First-principles data

## diamond cubic Si (space group Fd-3m, No. 227), Li_{Si}, 1/32 substitution
PBE results
lattice constant a: 5.483 Å
mean distance from the doped site to its 4 nearest neighbours: 2.498 Å
change in volume per atom: 0.795 %

## HfZrS4 (space group P2/m, No. 10), Bi_{Hf}, 1/4 substitution
r²SCAN+D3(BJ) results
lattice constant a: 5.716 Å
lattice constant b: 3.708 Å
lattice constant c: 6.423 Å
mean distance from the doped site to its 6 nearest neighbours: 2.755 Å
change in volume per atom: 1.143 %

## Co5O8 (space group F-43m, No. 216), Zn_{Co} (4-fold site), 1/10 substitution
PBEsol results
lattice constant a: 7.952 Å
mean distance from the doped site to its 4 nearest neighbours: 1.929 Å
change in volume per atom: 0.919 %

## Al3P2As (space group P3m1, No. 156)
PBE results
lattice constant a: 3.939 Å
lattice constant c: 19.41 Å

## NiAs-type MgTe
r²SCAN results
lattice constant a: 4.208 Å
lattice constant c: 6.865 Å

## ScNbO4 (space group Pmc21), Zr substituting for Nb, 1 in 4
PBE results
lattice constant a: 3.384 Å
lattice constant b: 5.427 Å
lattice constant c: 7.520 Å
mean distance from the doped site to its 7 nearest neighbours: 2.176 Å
change in volume per atom: 2.109 %

## NbMoSe4 (space group P-6m2, No. 187), Sb_{Nb}, 1/4 substitution
rev-vdW-DF2 results
lattice constant a: 3.423 Å
lattice constant c: 12.93 Å
mean distance from the doped site to its 6 nearest neighbours: 2.760 Å
change in volume per atom: 3.053 %

## Sn3S4Se2 (space group Cm, No. 8)
PBE+D3(BJ) results
lattice constant a: 19.34 Å
lattice constant b: 3.727 Å
lattice constant c: 5.884 Å
density: 5.031 g/cm³
mean distance to the nearest neighbour: 2.614 Å
β of the conventional cell: 90.03 °